First-principles data

* CHf7N6 (space group #166): vdW-DF N(E) within ~0.4 eV of E_F 0.284 states/eV per atom
* MgRuO3 (space group C2/c): r2SCAN+rVV10 N(E) within ~0.4 eV of E_F 0.306 states/eV per atom, degree of spin polarisation around E_F -95.82 %, largest on-site spin moment 1.766 μ_B
* MnNbS4 (space group #38): rev-vdW-DF2 N(E) within ~0.4 eV of E_F 0.502 states/eV per atom, largest on-site spin moment 2.340 μ_B
* Nb2TiWO8 (space group Cm): DFT (PBEsol) N(E) within ~0.4 eV of E_F 0.325 states/eV per atom
* S8VW3 (space group #25), pressurized to 8 GPa: PBE+D3(BJ) N(E) within ~0.4 eV of E_F 0.226 states/eV per atom
* Hf2MoO8Ti (space group #8): DFT (PBEsol) (remark: doubtful: a missing or small moment may come from starting with too little spin, or none) N(E) within ~0.4 eV of E_F 0.443 states/eV per atom
* CaMn2Pb2 (space group #139), (110)-layered antiferromagnetic order: WC N(E) within ~0.4 eV of E_F 0.666 states/eV per atom, largest on-site spin moment 3.836 μ_B
* CdCoSeTe (space group Cm): DFT (PBE) N(E) within ~0.4 eV of E_F 0.618 states/eV per atom, largest on-site spin moment 1.690 μ_B
* Ge4NbPbSi2 (space group #6): DFT-LDA N(E) within ~0.4 eV of E_F 0.418 states/eV per atom
* NbO8Si2Zr (space group #1), lattice fixed to that of ZrTiSi2O8: rSCAN (remark: doubtful) N(E) within ~0.4 eV of E_F 0.351 states/eV per atom
* simple cubic Sn: DFT (PBEsol) N(E) within ~0.4 eV of E_F 0.556 states/eV per atom
* C5PbSi5Sn (space group #156): DFT (PBEsol) (remark: doubtful) N(E) within ~0.4 eV of E_F 0.146 states/eV per atom